When AgInS2 (chalcopyrite, I-42d) is measured, the bulk modulus is 54.1 GPa. r2SCAN+rVV10 gives AgInS2 (Pna21) a bulk modulus of 61 GPa.
DFT (r2SCAN) gives tetragonal GeSe4Zn2 (I-42m) a calculated Kane energy of the transition across the least direct gap of 2.96 eV.